DFT results

| Crystal | Symmetry | Case | Method | Remark | Result |
|---|---|---|---|---|---|
| titanium trialuminide | I4/mmm | complex of a Ti vacancy and the C interstitial (V(Ti)–C(i)), Strukturbericht D0_22 | RPBE | not checked against measurements; probably only metastable against splitting into two defects | defect formation energy relative to the lowest-energy C site at the Al-rich limit where a native defect becomes spontaneous 0.83 eV; defect formation energy relative to the lowest-energy C site at the Ti-rich limit where a native defect becomes spontaneous 2.63 eV; E_f − E_f,min for C sites at mid-range chemical potentials 1.73 eV |
| Al-Ni compound Al3Ni | Pnma | complex of a Ni vacancy and the C interstitial (V(Ni)–C(i)) | r2SCAN meta-GGA | not checked against measurements; a host atom left its site as it relaxed | defect formation energy relative to the lowest-energy C site at the Al-rich limit where a native defect becomes spontaneous 0.00 eV; defect formation energy relative to the lowest-energy C site at the Ni-rich limit where a native defect becomes spontaneous 1.45 eV; E_f − E_f,min for C sites at mid-range chemical potentials 0.47 eV |
| CaSi | Cmcm | interstitial C next to a vacancy of Ca | r2SCAN meta-GGA | not checked against measurements; only metastable, as the same atoms are lower as a pair | defect formation energy relative to the lowest-energy C site at the Ca-rich limit where a native defect becomes spontaneous 4.17 eV; defect formation energy relative to the lowest-energy C site at the Si-rich limit where a native defect becomes spontaneous 0.73 eV; E_f − E_f,min for C sites at mid-range chemical potentials 2.02 eV |
| Zr3Al | Pm-3m | interstitial C next to a vacancy of Al | RPBE | not checked against measurements; probably only metastable against splitting into two defects | defect formation energy relative to the lowest-energy C site at the Zr-rich limit where a native defect becomes spontaneous 2.23 eV; defect formation energy relative to the lowest-energy C site at the Al-rich limit where a native defect becomes spontaneous 3.41 eV; E_f − E_f,min for C sites at mid-range chemical potentials 2.82 eV |
| Al-La compound Al2La | Fd-3m | complex of a La vacancy and the C interstitial (V(La)–C(i)) | r2SCAN meta-GGA | not checked against measurements; a host atom left its site as it relaxed | defect formation energy relative to the lowest-energy C site at the Al-rich limit where a native defect becomes spontaneous 0.00 eV; defect formation energy relative to the lowest-energy C site at the La-rich limit where a native defect becomes spontaneous 2.39 eV; E_f − E_f,min for C sites at mid-range chemical potentials 1.06 eV |
| Al-Li compound Al3Li | Pm-3m | complex of an Al vacancy and the C interstitial (V(Al)–C(i)), in a hole beside the vacant site | RPBE | not checked against measurements | defect formation energy relative to the lowest-energy C site at the Al-rich limit where a native defect becomes spontaneous 0.73 eV; defect formation energy relative to the lowest-energy C site at the Li-rich limit where a native defect becomes spontaneous 0.61 eV; E_f − E_f,min for C sites at mid-range chemical potentials 0.67 eV |